Computed values

At the r2SCAN+D3(BJ) level, monoclinic hafnium titanium telluride (HfTiTe4) in #13 shows a shortest distance from Ti to another atom of 2.773 Å.